delafossite CuCoO2 (R-3m) by r²SCAN => shear modulus 78 GPa, Young's modulus 207 GPa
Na2FeCuAs2 (P-4m2) by r²SCAN => density 4.64 g/cm³, cohesive energy 3.16 eV/atom
Ni7O8 (Cmmm) by r²SCAN+U => magnetic moment 0.00 μB/atom
ZrBe2 (P6/mmm), compare: mixture by BEEF-vdW => formation energy in BEEF-vdW -0.171 eV per atom, spread of the formation energy over BEEF-vdW's ensemble 0.037 eV per atom, spread of the energy above the mixture of its competing phases 33 meV per atom, share of the ensemble in which it lies below the mixture of its competing phases 23 %